## (100)-oriented Ca2AsH surface (P4/nmm, tetragonal), slab thickness = 8.7 Å
r²SCAN+rVV10 results
E_surf: 0.79 J/m^2